Computed values

transition-state theory on rev-vdW-DF2//r2SCAN+rVV10 (no better than guessing on published processes) gives the initial uptake of bis(ethylcyclopentadienyl)ruthenium after the inhibitor thiophene (100 Pa; a full layer wherever it stays) on bare Ru(0001) versus amorphous Si3N4 with 4.3 NH2 and 4.3 NH per nm² (precursor at 10 Pa) (remark: this method missed its lab check on sticking probabilities; first steps on ideal surfaces, not a film's selectivity; one patch of a glass that a learned potential made; the slab has a lower form; this approach missed its lab check on selectivity; uptake on Ru(0001) is rough; uptake on Si3N4 is rough) a log10 of the uptake rate on Ru(0001) over that on Si3N4 (150 °C) of 19.2, a log10 of the uptake rate on Ru(0001) over that on Si3N4 (250 °C) of 15.5 and a log10 of the uptake rate on Ru(0001) over that on Si3N4 (350 °C) of 12.9.